First-principles data

We ran r²SCAN+SOC on a neutral missing Ba atom (VBa) in ordered Ba0.25Sr0.75 (Fm-3m) (32-atom cell) and found that its density of states within about 0.4 eV of the Fermi energy is 1.406 states/eV per atom. When GaV6Si (Pm-3) is calculated with GGA-PBE, the largest atomic spin magnetic moment is 0.171 Bohr magnetons. When NbTiO4 (I-4m2) is calculated with WC, the largest atomic spin magnetic moment is 0.379 Bohr magnetons. When the (100) surface of stishovite (SiO2) (P42/mnm) (12.6 Å film) is calculated with LAK, the ionization potential (IP) is 9.07 eV. When SiO2 (amorphous) is measured, the ionisation energy is 9.4 eV. We ran vdW-DF-C09 on As substituting for N (site 1 of 2) in TaNbN (P31m) (1 in 9) and found that its density of states within about 0.4 eV of the Fermi energy is 0.443 states/eV per atom. We ran rSCAN on Sn2Ge2Se2STe (Pm) and found that its hole eff. mass (directional harmonic avg.) is 0.275 m₀. When the (001) facet of rocksalt magnesium sulphide (Fm-3m) (10.4 Å film) is calculated with BLYP, the ionization potential (IP) is 5.16 eV. When a neutral Al interstitial in InAlAsSb (Pmm2) (32-atom cell, from the pure elements) is calculated with MACE-MPA-0 (machine-learned potential), the ΔEf is 1.82 eV.